First-principles data

Cs2CaSnO4 (space group P21/m) / r2SCAN meta-GGA / signed distance to the hull of all other phases (positive above) 32 meV atom⁻¹
Cr6InTl3Rb2O24 (space group C2/m) / r2SCAN+rVV10 / signed distance to the hull of all other phases (positive above) 6 meV atom⁻¹